Formula, Space group, Case, Method, Remark, "Largest eigenvalue of κ_lat (r2SCAN+U, phonon BTE, T = 300 K) [W/(m K)]", "κ_l,avg (300 K, isotopically pure, BTE, r²SCAN+U) [W/(m K)]", Lattice thermal conductivity along the a axis at 300 K from the Boltzmann transport equation with r2SCAN+U [W/(m K)], "Lattice contribution to the thermal conductivity along b at 300 K (Peierls–Boltzmann equation, r2SCAN with a Hubbard U correction) [W/(m K)]", Phonon thermal conductivity in the c direction at 300 K from the BTE with r2SCAN+U force constants [W/(m K)]
CuGd3O6, P-1, temperature: 300, r²SCAN+U, without scattering by spins, 3.87, 3.47, 3.83, 3.48, 3.18